Calculated properties

CaCu<sub>2</sub>Au<sub>2</sub>Al<sub>8</sub> (C2/m, #12) was studied in MACE-MPA-0 (machine-learned potential), where its bulk modulus B<sub>0</sub> equals 102 GPa.
Within PET-OMat-S (machine-learned potential), CoNi<sub>2</sub>RuCu<sub>3</sub> (Imm2, #44) is found to have a bulk modulus B<sub>0</sub> of 178 GPa.
Within SevenNet-0 (machine-learned potential), Zn7S5Te2 (Cm) is found to have a bulk modulus B<sub>0</sub> of 60 GPa.
Within PBEsol, ordered Ba<sub>0.5</sub>Sr<sub>0.5</sub>Po (P4/mmm, #123) is found to have a bulk modulus B<sub>0</sub> of 30 GPa.